DFT results

DFT (r2SCAN) run on Li₂Fe₂OSe₃ in Pc, no. 7 finished: mass density = 3.96 g/cm^3, signed distance to the hull of all other phases (positive above) = 51 meV atom⁻¹, cohesive energy = 3.89 eV/atom
r2SCAN+rVV10 run on Rb₂Ni₃O₄ in R3̄m, no. 166 finished: average volume per atom = 15.3 Å3/atom
DFT (r2SCAN) run on CoSiP in Pmn2₁, no. 31 finished: G-modulus = 68.9 GPa, elastic modulus = 182 GPa
DFT (r2SCAN) run on SrMgTiO₄ in P2/c, no. 13 finished: mass density = 4.05 g/cm^3, cohesive energy = 5.95 eV/atom
r2SCAN+rVV10 run on NaLiCo₂O₄ in P6₃/mmc, no. 194 finished: average volume per atom = 8.5 Å3/atom
PBE force theorem, mean field run on LuFeCo in Imma, transition: Curie finished: mean-field Curie temperature from the magnetic force theorem = 1157 K
DFT (r2SCAN) run on Mn₃As₂ in P3̄m1, no. 164 finished: average volume per atom = 18.6 Å3/atom
a learned potential, on a structure that the potential relaxed and DFT didn't run on TbAuGa in P6₃/mmc, no. 194 finished: volume after relaxation with a machine-learning interatomic potential instead of DFT = 20.43 Å3/atom, formation energy from a machine-learning potential on its own relaxed structure without DFT relaxation = -0.831 eV/atom, MLIP energy above competing phases (MLIP-relaxed structure, no DFT relaxation) = 35 meV atom⁻¹
DFT-PBE run on inverse Heusler Fe₂NiGa finished: mass density = 8.36 g/cm^3, signed distance to the hull of all other phases (positive above) = 32 meV atom⁻¹, cohesive energy = 4.47 eV/atom, DOS at the Fermi level = 0.51 per eV per atom
DFT-PBE run on CeRh in Pm3̄m, no. 221 finished: mass density = 9.50 g/cm^3, signed distance to the hull of all other phases (positive above) = 114 meV atom⁻¹, cohesive energy = 5.68 eV/atom, DOS at the Fermi level = 2.75 per eV per atom
DFT-PBE run on TbPdIn in P6̄2m, no. 189 (remark: 4f moments left out) finished: net spin moment = 0.00 μB per atom
DFT (r2SCAN) run on Th₂Pd₂Sn in Cmmm, no. 65 finished: signed distance to the hull of all other phases (positive above) = 46 meV atom⁻¹, DOS at the Fermi level = 0.70 per eV per atom
DFT (r2SCAN) run on CsRb₂UF₇ in P4/mbm, no. 127 finished: formation energy per atom = -3.44 eV/atom
r2SCAN+rVV10 run on MnFeO₃(OH) in P2, no. 3 finished: net spin moment = 0.29 μB per atom
hybrid DFT (HSE06) run on Cu₂MgSnS₄ in P4̄2m, no. 111 finished: average volume per atom = 20.9 Å3/atom
r2SCAN+rVV10 run on CsLiHg₂Br₆ in P1, no. 1 finished: average volume per atom = 32.4 Å3/atom
r2SCAN+U run on Cs₇V₂F₁₁ in I4/mmm, no. 139 finished: average volume per atom = 21.6 Å3/atom
DFT (r2SCAN) run on UCo₂BeSi in P4/nmm, no. 129, spin polarisation off finished: mass density = 9.96 g/cm^3, cohesive energy = 4.94 eV/atom, DOS at the Fermi level = 0.922 per eV per atom
r2SCAN+U run on LiFe₂AsO₆ in Pmn2₁, no. 31 finished: net spin moment = 0.00 μB per atom
r2SCAN+rVV10 run on Ca3SiO in Pm-3m finished: mass density = 2.66 g/cm^3, signed distance to the hull of all other phases (positive above) = -29 meV atom⁻¹, cohesive energy = 4.54 eV/atom
DFT (r2SCAN) run on Pd3Bi in P63/mmc finished: average volume per atom = 17.3 Å3/atom
DFT (r2SCAN) run on TiV₂GeB₄ in P6̄m2, no. 187 finished: G-modulus = 167 GPa, elastic modulus = 403 GPa
a learned potential, on a structure that the potential relaxed and DFT didn't run on Ba2Ge5S12 in P1 finished: volume after relaxation with a machine-learning interatomic potential instead of DFT = 23.45 Å3/atom, formation energy from a machine-learning potential on its own relaxed structure without DFT relaxation = -0.879 eV/atom, MLIP energy above competing phases (MLIP-relaxed structure, no DFT relaxation) = 60 meV atom⁻¹
PBEsol+DMFT at 600 K with a fixed double counting, paramagnetic run on HfFeP in P6̄2m, no. 189, double counting: fixed, kelvin: 600 finished: gap in the paramagnetic DMFT spectral function = 0.0 eV, DMFT quasiparticle mass enhancement m*/mb = 2.8, γ_DMFT per f.u. = 36.7 mJ/(mol K²), largest persistent on-site moment along one axis in the paramagnetic DMFT solution = 1.1 μ_B, largest equal-time local moment along one axis in DMFT = 1.93 μ_B